compound	space group	system	functional	remark	top optical phonon [cm-1]
Ca2Sc3GaTe8	Pm	-	DFT-PBEsol	without LO-TO splitting	263
Ga7P2As4Sb	R3m	-	DFT-r2SCAN	without LO-TO splitting	370
HfSnSSe3	Cm	-	r2SCAN+D3(BJ)	without LO-TO splitting	300
Ta2Si (ditantalum silicide)	I4/mcm	+2.4% biaxial strain in the (110) plane, other dimensions held	DFT-PBEsol	without LO-TO splitting	402
Y2CuAl3	P3m1	-	MACE-MPA-0 (machine-learned potential)	without LO-TO splitting	347
Bi2OS2	P4/nmm	+3% biaxial strain in the (001) plane	HSE06+D3	without LO-TO splitting	475
YSc2AlN4	R-3m	+1.6% biaxial strain in the (10-10) plane, other dimensions held	DFT-HSE06	without LO-TO splitting	681
MoGeO2	R-3m	-3% uniaxial strain along [11-20], other dimensions held	DFT-HSE06	without LO-TO splitting	604
SrPd2Ga3	P6/mmm	-	DFT-PBEsol	without LO-TO splitting	231
Sc2AlGaN4	C2/m	+2.4% biaxial strain in the (001) plane	DFT-r2SCAN	without LO-TO splitting	670
NbSe (niobium monoselenide)	P63/mmc	on the lattice of NbS	DFT-r2SCAN	without LO-TO splitting	298
LaLi4In	Cmmm	-	DFT-PBEsol	without LO-TO splitting	410
AlNbO4 (aluminum orthoniobate)	F-43m	-	DFT-PBEsol	without LO-TO splitting	1030
AlBr2	C2/m	on the lattice of GaBr2	rVV10	doubtful: it relaxed to a cell whose proportions differ from the given one's by over 8%; without LO-TO splitting	456
Z-phase TaCrN	P4/nmm	-0.5% biaxial strain in the (100) plane	MACE-MPA-0 (machine-learned potential)	without LO-TO splitting	409
CsScTe2	P63/mmc	-	DFT-PBEsol	without LO-TO splitting	241
Sn2Ge7Si3	P3m1	+1.5% shear strain between [1-100] and [11-20]	DFT-r2SCAN	without LO-TO splitting	451
Ti2Rh	I4/mmm	-2.4% biaxial strain in the (001) plane	SG4	without LO-TO splitting	352
PbSi4C5	R3m	-	PET-OMat-S+D3(BJ) (machine-learned potential)	without LO-TO splitting	926
Li3VS3Se	R3m	-	MACE-MPA-0 (machine-learned potential)	without LO-TO splitting	491
Cd2ZnTe3	P3m1	+1% biaxial strain in the (0001) plane, other dimensions held	DFT-r2SCAN	without LO-TO splitting	175
PbB2SnO6	R-3	+3% uniaxial strain along [0001], other dimensions held	DFT-PBEsol	without LO-TO splitting	1201
Cu3Au-type PdCu3	-	at 4.5 GPa	DFT (LDA)	without LO-TO splitting	272
Li2AgBiCl6	R3	-	PET-MAD-S 1.6+D3(BJ) (machine-learned potential)	without LO-TO splitting	280
Co2ZrGe2	I4/mmm	+1.6% biaxial strain in the (110) plane, other dimensions held	PET-OMat-S (machine-learned potential)	without LO-TO splitting	310
CaAl2Si2-type BaCd2As2	P-3m1	at 2 GPa	DFT-PBEsol	without LO-TO splitting	176
HgIn4As4S	R3m	on the lattice of HgIn4P4S	SevenNet-0+D3(BJ) (machine-learned potential)	without LO-TO splitting	338
BaAg2MoS4	I222	-	MACE-MPA-0 (machine-learned potential)	not the ground state; doubtful: it relaxed to a cell whose proportions differ from the given one's by over 8%; without LO-TO splitting	300
Sb2Se2Te	R3m	-2% uniaxial strain along [0001]	r2SCAN+D3(BJ)	without LO-TO splitting	194
Zn5S2SeTe2	R3m	-	MACE-MPA-0+D3(BJ) (machine-learned potential)	without LO-TO splitting	313
BaSrAg2P2	P-3m1	-1.2% biaxial strain in the (0001) plane	PET-MAD-S 1.6 (machine-learned potential)	without LO-TO splitting	237
Na2TiTeO6	R3	-1.6% biaxial strain in the (0001) plane	DFT-r2SCAN	without LO-TO splitting	719